In-Ga-Zn oxide (amorphous, 3:2:1 metal atomic ratio), In atom (with a share of the trapped electrons; neighbours O at 2.10, 2.16, 2.22 and 2.31 Å; nearest metal In at 2.82 Å; 5.3 Å from the defect) at interstitial H (charge -1; as a hydroxyl; nearest metals In at 2.6 Å, In at 2.7 Å, In at 2.9 Å, In at 2.9 Å and Ga at 3.2 Å) by r2SCAN (remark: such values missed their lab check, which had only other elements; a learned potential made the glass; it may ionize in a larger cell; metals trap two of the electrons, and in HSE06 such forms are almost never as stable as charge +1) → quadrupole coupling C_Q of ¹¹⁵In 379 MHz, field-gradient asymmetry η 0.61